DFT results

Within rev-vdW-DF2, HfVBr$_6$ [P$\bar{3}$1m] (two-up, one-down spin sequence) is found to have a calculated energy gap of 0.36 eV.

CuCdAlSe3 [Cm] was studied in SevenNet-l3i5 (machine-learned potential), where its volume per atom equals 24.6 A^3/atom.

Within DFT-HSE06, Mg$_2$MnN$_3$ [P$\bar{1}$] (uniaxially strained by -3% along [001]) (remark: doubtful: the step to a band edge, which was taken from another method's bands, may not hold here) is found to have a calculated energy gap of 2.07 eV.

Within MACE-MPA-0 (machine-learned potential), Al$_3$PtCu$_4$ [P2/m] (remark: doubtful: it relaxed to a cell whose proportions differ from the given one's by over 8%) is found to have a formation energy of -0.32 eV/atom.

V2Pt3Zn [P4/mmm] (+1.6% biaxial strain in the (110) plane, other dimensions held) was studied in DFT-PBEsol, where its electronic DOS in a window of about ±0.2 eV centered on the Fermi energy equals 0.612 states/eV per atom, its strain-induced change in total energy equals 9.562 meV/atom and its average in-plane stress (tensile positive) equals 7.630 GPa.

AuCu3-type uranium trialuminide (uniaxially strained by +0.75% along [001]) was studied in PBEsol+SOC (remark: not the ground state), where its electronic DOS in a window of about ±0.2 eV centered on the Fermi energy equals 1.612 states/eV per atom, its maximum atom-resolved spin moment equals 1.475 Bohr magnetons and its maximum on-site orbital magnetic moment (absolute value) equals 1.563 Bohr magnetons.

Ga$_4$Al$_2$PSb$_5$ [P3m1] was studied in MS2 (remark: doubtful: the gap is so narrow that the bands may be inverted), where its electron effective mass m* equals 0.15 m_e.

Within DFT-PBEsol, VCuZn2 [P4/mmm] (remark: not the ground state) is found to have a bulk modulus B of 130 GPa.

Within DFT-HSE06, SrPbMo$_2$O$_8$ [I$\bar{4}$] (uniaxially strained by -0.8% along [001]) is found to have a mean transverse strain ε$_{trans}$ of 0.231 %.

Within r2SCAN+rVV10, Mo$_3$WTe$_8$ [Imm2] (uniaxially strained by -0.8% along [100]) is found to have a strain-induced change in total energy of 0.693 meV/atom and a longitudinal stress in uniaxial tension (+) or compression (−) of -1.010 GPa.

RuIr3O8 [Immm] was studied in SevenNet-l3i5 (machine-learned potential), where its volume per atom equals 10.9 A^3/atom.

Ru$_2$Co$_2$Ni [I4mm] was studied in PET-OMat-S (machine-learned potential), where its bulk modulus B equals 200 GPa.